Computed values

- PbFCl-type CaHCl [P4/nmm]: DFT-r2SCAN maximum polar-mode LO frequency ωLO 1155 cm⁻¹